First-principles data

ZnSi2S5 in C222 was studied in DFT-r2SCAN, where its formation energy from the elements equals -0.78 eV per atom.